sulphur (space group R-3m), P = 1.5 GPa
functional: rev-vdW-DF2
reflectance at 589 nm: 53.76 %
n at 589 nm: 1.725
extinction coefficient k at 589 nm: 2.738
n at 193 nm: 2.396
extinction coefficient k at 193 nm: 1.158
measured: S (amorphous) at ambient pressure: refractive index 2.02 (at 589 nm)

Hg2Ge2SeS (space group P21/m)
functional: r2SCAN
reflectance at 589 nm: 54.14 %
n at 589 nm: 4.250
extinction coefficient k at 589 nm: 3.083
n at 193 nm: 1.072
extinction coefficient k at 193 nm: 1.975

Ir$_3$Cd$_7$ (space group Im-3m)
functional: r2SCAN
reflectance at 589 nm: 60.71 %
n at 589 nm: 2.757
extinction coefficient k at 589 nm: 3.735
n at 193 nm: 0.995
extinction coefficient k at 193 nm: 1.457

MgZn$_3$Se$_2$Te$_2$ (space group Cmmm)
functional: r2SCAN
reflectance at 589 nm: 34.22 %
n at 589 nm: 3.789
extinction coefficient k at 589 nm: 0.329
n at 193 nm: 1.301
extinction coefficient k at 193 nm: 2.082

Si$_2$Se$_3$ (space group P-31m), in the Si$_2$Te$_3$ lattice
functional: r2SCAN+rVV10
reflectance at 589 nm: 30.81 %
n at 589 nm: 3.328
extinction coefficient k at 589 nm: 0.713
n at 193 nm: 1.706
extinction coefficient k at 193 nm: 2.038

CaOsPtSi2 (space group I-4m2)
functional: r2SCAN
reflectance at 589 nm: 49.58 %
n at 589 nm: 3.145
extinction coefficient k at 589 nm: 2.787
n at 193 nm: 1.929
extinction coefficient k at 193 nm: 1.742

copper zinc tin sulfide (space group Ama2)
functional: r2SCAN
reflectance at 589 nm: 22.62 %
n at 589 nm: 2.646
extinction coefficient k at 589 nm: 0.620
n at 193 nm: 2.476
extinction coefficient k at 193 nm: 1.690
measured: Cu2ZnSnS4 (I-4): refractive index 2.694 (at 1549.8 nm, 300 K, spectroscopic ellipsometry)

Cd$_3$PbS$_3$Se (space group P4/mmm)
functional: PBEsol
reflectance at 589 nm: 41.37 %
n at 193 nm: 1.264
extinction coefficient k at 193 nm: 1.770

Al$_2$NP (space group R3m), (10-10) plane strained biaxially by +1.6%, remaining dimensions unchanged
functional: rev-vdW-DF2
reflectance at 589 nm: 24.88 %
n at 589 nm: 2.981
extinction coefficient k at 589 nm: 0.155
n at 193 nm: 2.225
extinction coefficient k at 193 nm: 2.203

Nb$_3$Co$_2$NiSi$_3$ (space group P3m1), ε_[0001] = +2%, uniaxial
functional: TM
reflectance at 589 nm: 53.39 %
n at 589 nm: 5.005
extinction coefficient k at 589 nm: 2.626
n at 193 nm: 1.472
extinction coefficient k at 193 nm: 2.621

corundum-type vanadium trioxide, -0.5% isotropic strain within the (11-20) plane
functional: r2SCAN
reflectance at 589 nm: 12.15 %
n at 589 nm: 1.783
extinction coefficient k at 589 nm: 0.611
n at 193 nm: 2.681
extinction coefficient k at 193 nm: 1.072

Y$_2$FeC (space group Immm), collinear AFM, moments changing sign from one (001) plane to the next
functional: PBEsol
reflectance at 589 nm: 45.56 %
n at 589 nm: 2.006
extinction coefficient k at 589 nm: 2.388
n at 193 nm: 1.406
extinction coefficient k at 193 nm: 1.412

MnNiS$_2$ (space group P-4m2)
functional: rev-vdW-DF2
reflectance at 589 nm: 42.17 %
n at 589 nm: 2.802
extinction coefficient k at 589 nm: 2.219
n at 193 nm: 1.546
extinction coefficient k at 193 nm: 1.617

Cd$_3$HgS$_4$ (space group R3m), +3% isotropic strain within the (11-20) plane
functional: MN15
reflectance at 589 nm: 16.23 %
n at 589 nm: 2.350
extinction coefficient k at 589 nm: 0.000
n at 193 nm: 2.348
extinction coefficient k at 193 nm: 0.855

Fe$_4$Pt$_5$Ni (space group P4/mmm), P = 1.5 GPa
functional: r2SCAN
reflectance at 589 nm: 60.61 %
n at 589 nm: 3.656
extinction coefficient k at 589 nm: 3.930
n at 193 nm: 1.294
extinction coefficient k at 193 nm: 1.733

Ag$_2$GeSSe$_2$ (space group Cmc2$_1$)
functional: PBEsol
reflectance at 589 nm: 32.77 %
n at 589 nm: 3.261
extinction coefficient k at 589 nm: 1.117
n at 193 nm: 2.029
extinction coefficient k at 193 nm: 1.836